Computed values

hexagonal BN(0001)/BaTe$_2$(100) stack by r²SCAN+rVV10 -> W$_{sep}$ 0.24 J m⁻², closest atomic contact across the interface 3.58 angstrom, interface dipole potential step ΔV -0.28 eV
Fd-3m LaRu2(111) on P4/mmm NbIr(110) by r²SCAN+rVV10 -> W$_{sep}$ 3.49 J m⁻², closest atomic contact across the interface 2.45 angstrom, contact potential difference -1.70 eV
I41/amd LuVO4(100) on P-3m1 La2O3(01-11) by r²SCAN+rVV10 -> W$_{sep}$ 0.87 J m⁻², closest atomic contact across the interface 2.10 angstrom, interface dipole potential step ΔV 1.06 eV
antifluorite-type Li$_2$O(111) with a Ni(001) overlayer by r²SCAN+rVV10 (remark: this method failed a lab check: a work of adhesion's change between two substrates) -> W$_{sep}$ 0.87 J m⁻², work of adhesion W$_{ad}$ (at most 2γ_metal) 0.87 J m⁻², equilibrium contact angle 134 degrees